When the (100) face of triclinic LiNa$_3$O$_5$W (No. 2) (slab thickness = 10.4 Å) is calculated with N12-SX, the theoretical E$_{gap}$ is 3.34 eV.

We ran PBEsol on tetragonal Mo$_2$TaTi (No. 99) and found that its D(E) averaged from about 0.4 eV below to about 0.4 eV above E$_F$ is 0.999 states/eV per atom.

We ran HSE06 on the (0001) face of hexagonal CaCu$_3$Mg$_3$ (No. 176) (slab thickness = 10.6 Å) and found that its D(E) averaged from about 0.2 eV below to about 0.2 eV above E$_F$ is 0.376 states/eV per atom.

When monoclinic IrO$_6$Sr$_3$ (No. 12) is calculated with LDA (remark: doubtful: it includes the strain energy of another functional's geometry), the heat of formation is -2.52 eV per atom.